DFT results

Q: What does r²SCAN + SOC give for holes in Sr2Cu2ZnO2Se2 (I4/mmm) (remark: The undoped crystal's own electrons and holes change the coefficient by 10 μV/K or more up to 10¹⁸ per cm³ at 900 K, and the second set's often at heavier doping and lower temperature too. Those values hang on the gap, and on giving electrons and holes the same relaxation time. r2SCAN usually makes a gap too narrow. HSE06 gives these bands a gap of 1.86 eV)?
A: The peak relaxation-time-normalized power factor at 300 K is 12 ×10¹⁰ W/(m K² s), the peak relaxation-time-normalized power factor at 600 K is 32 ×10¹⁰ W/(m K² s) and the peak relaxation-time-normalized power factor at 900 K is 49 ×10¹⁰ W/(m K² s).